Simulation summary

At the PBEsol level, V<sub>2</sub>O<sub>5</sub> (space group Pmm2) shows a ρ of 4.134 g/cc, a nearest-neighbor distance averaged over all atoms of 1.754 angstrom, a unit-cell edge length a of 3.555 angstrom, a b of 6.965 angstrom, a unit-cell parameter c of 5.900 angstrom and a V-site bond distance averaged over the first neighbor shell of 1.890 angstrom. Experiment gives V2O5 (rhombic, Pmmn) a density of 3.357 g/cm³ (291 K).